| Formula | Space group | System | Method | Defect formation energy [eV] |
|---|---|---|---|---|
| Ti2PdN | P63/mmc | neutral Ti vacancy, 32-atom cell, from the pure elements | r²SCAN+SOC | 2.96 |